Calculated properties

[r²SCAN] a-InGaZnO4 (cooling rate 3 K/ps), O atom (bonded to 2 In and 1 Ga; 2.68 Å from the defect) at interstitial H (charge -1; as a hydroxyl; nearest metals Ga at 2.4 Å, Zn at 2.6 Å, Ga at 2.6 Å, In at 2.7 Å and In at 2.9 Å) (remark: not checked against measurements; a learned potential made the glass; metals trap two of the electrons, and in HSE06 such forms are almost never as stable as charge +1; includes a lasting rearrangement of the glass; without the cell's charged background, about 0.2 eV higher per unit of positive charge; with the core hole its sign may differ): initial-state O 1s core-level binding energy shift relative to the O average in the defect-free film = 0.09 eV, initial-state chemical shift of the O 1s XPS binding energy from the same atom's defect-free value = -0.10 eV
[harmonic transition-state theory on rev-vdW-DF2] elementary step SiBrCH3* → SiCH3* + Br* on the Si-terminated (210) surface of TiSi (cell with b < c < a) (remark: this method missed its lab check on barriers): log10(k1/s⁻¹), forward step, T = 200 °C = 10.7, log10(k1/s⁻¹), forward step, T = 300 °C = 11.0, log10(k1/s⁻¹), forward step, T = 400 °C = 11.2, log10(k_rev/s⁻¹) at 300 °C, per site at unit coverages = 12.3
[GGA-PBEsol] single Ru adatom on Cu(111) with 0.25 ML Zr substituted into the top layer (remark: not checked against measurements; the adatom is metastable, as it's lower once it enters or rearranges the surface; the added element's arrangement is assumed): adatom migration barrier for hopping in the most favourable direction = 0.336 eV, E_exch, barrier for swapping with a top-layer atom = 0.675 eV
[HSE06 ΔSCF on r²SCAN+rVV10 geometries] Si(100)-(2×1) with two H atoms per dimer, one at each end, Ta atom (bonded to 5 F and H) of intact adsorbed TaF5, areal coverage of 0.85 per square nanometer (remark: its lab check passed, but had no case like this; its calibration, in a metal, may not carry over; less sure, as electrons probably drifted into a level that the hole pulls down; less sure for a transition metal in a compound): Ta 4f7/2 XPS binding energy referred to the vacuum level of the surface before adsorption and calibrated to a single measured peak = 33.28 eV
[PBEsol on HSE06 geometries] β-gallium oxide, Fe-H pair (Fe_Ga–H_i), charge +1, spin 5/2, on the Ga site with 6 O at a mean 2.00 Å, about Cs symmetry, nucleus: O with 3 Ga at 1.87 to 2.10 Å and 1 Fe at 1.97 Å, 1.97 Å from the atom with the most spin: a_iso(¹⁷O) = -11.1 MHz, axial component of the ¹⁷O hyperfine tensor, (A∥ − A_iso)/2 = -3.54 MHz, ¹⁷O quadrupole coupling constant = -2.44 MHz, local spin population from Voronoi analysis = 0.148 electrons
[r²SCAN+rVV10] zinc-blende InP (F-43m), interstitial W: minimum W–P interatomic distance in charge state +4 = 2.40 angstrom, minimum W–P interatomic distance in charge state +3 = 2.43 angstrom, minimum W–P interatomic distance in charge state +2 = 2.48 angstrom, minimum W–P interatomic distance in charge state +1 = 2.31 angstrom
[HSE06 on r²SCAN geometries] amorphous oxide with a metal composition of In:Ga:Zn = 2:1:1, O atom (bonded to 2 In and 1 Ga; 3.15 Å from the defect) at interstitial H (charge -1; as a hydroxyl; nearest metals Ga at 2.4 Å, In at 2.7 Å, In at 2.7 Å, In at 2.8 Å and In at 2.8 Å) (remark: such values missed their lab check; a learned potential made the glass; metals trap two of the electrons, and in HSE06 such forms are almost never as stable as charge +1): ¹⁷O quadrupole coupling C_Q (eQV_zz/h) = 5.02 MHz
[HSE] Ag on Pt's site in free-standing monolayer 1T-PtS2: lowest-energy charge state for a mid-gap Fermi level = 0.00 e, highest thermodynamically stable charge state = 1 e, lower limit of the stable charge-state range = -1 e
[harmonic transition-state theory on RPBE//rev-vdW-DF2] the reaction CH3CNHCH2* → CH3CNHCH* + H* on Rh(111): log10(k1/s⁻¹), forward step, T = 200 °C = 10.9, log10(k1/s⁻¹), forward step, T = 300 °C = 11.4, log10(k1/s⁻¹), forward step, T = 400 °C = 11.8, log10(k_rev/s⁻¹) at 300 °C, per site at unit coverages = 7.0
[r²SCAN-D4//ωB97X-D3(BJ)] the gas-phase dissociation AlH2(nPr) → AlH2 + nPr (remark: not checked against measurements): BDE(0 K) = 2.97 eV
[r²SCAN+rVV10] Si0.5Ge0.5(100)-(2×1) slab with every dimer atom bonded to a single H, etch step (*Ge)2GeF2 + HF(g) → (*Ge)GeF3 + *GeH (HF breaking the Ge-Ge back bond; once the site has reacted with 1 HF), periodic surface cell, 1.22 nm² in area (remark: this method missed its lab check on barriers; one random arrangement of the alloy): Ea from the adsorbed state = 1.84 eV, transition-state energy vs. reactants at infinite separation = 1.36 eV, transition-state energy relative to the final state, ETS − EFS = 1.52 eV
[scalar-relativistic MP2] isolated neutral K–Lu atom pair, lowest-lying state found, measured from the free-atom dissociation limit (remark: not checked against measurements): interaction energy at a separation of 1 Å = 138.4 eV, interaction energy at a separation of 1.1 Å = 90.89 eV, interaction energy at a separation of 1.2 Å = 61.60 eV, interaction energy at a separation of 1.3 Å = 42.91 eV, interaction energy at a separation of 1.4 Å = 30.44 eV, interaction energy at a separation of 1.5 Å = 21.95 eV